Calculated properties

| Formula | Space group | Theory | Result |
|---|---|---|---|
| GaGe7La | Amm2 | r2SCAN | spin polarisation of the current, negative for the minority spin 0.0 %; lowest plasma frequency of any direction 2.13 eV; highest plasma frequency of any direction 2.79 eV; resistivity times mean free path 37.0 10⁻¹⁶ Ω m²; resistivity times mean free path, along the best axis 29.9 10⁻¹⁶ Ω m²; resistivity times mean free path, along the worst axis 54.4 10⁻¹⁶ Ω m² |
| Al2CuPd | Fm-3m | r2SCAN | spin polarisation of the current, negative for the minority spin 0.0 %; lowest plasma frequency of any direction 7.64 eV; highest plasma frequency of any direction 7.64 eV; resistivity times mean free path 10.4 10⁻¹⁶ Ω m²; resistivity times mean free path, along the best axis 10.4 10⁻¹⁶ Ω m²; resistivity times mean free path, along the worst axis 10.4 10⁻¹⁶ Ω m² |
| RhZr2 | Fddd | r2SCAN | spin polarisation of the current, negative for the minority spin 0.0 %; lowest plasma frequency of any direction 2.35 eV; highest plasma frequency of any direction 2.80 eV; resistivity times mean free path 18.2 10⁻¹⁶ Ω m²; resistivity times mean free path, along the best axis 15.6 10⁻¹⁶ Ω m²; resistivity times mean free path, along the worst axis 22.1 10⁻¹⁶ Ω m² |
| H2MgRh | P4/mmm | r²SCAN+rVV10 | spin polarisation of the current, negative for the minority spin 0.0 %; root-mean-square Fermi velocity 9.83 10⁵ m/s; lowest plasma frequency of any direction 3.49 eV; resistivity times mean free path 13.0 10⁻¹⁶ Ω m²; resistivity times mean free path, along the best axis 9.9 10⁻¹⁶ Ω m²; resistivity times mean free path, along the worst axis 34.0 10⁻¹⁶ Ω m² |